When triclinic C$_{10}$H$_{24}$Cu$_{2}$N$_{4}$O$_{8}$ (No. 2) (1 GPa) is calculated with r2SCAN+D4 (remark: not the ground state; doubtful), the m$_{e}$* is 4.97 m_e.
When rhombohedral Sn$_{6}$CuPt (No. 148) is calculated with PBEsol (remark: without LO-TO splitting), the highest phonon wavenumber at q = 0 (without LO–TO splitting) is 198 cm^-1.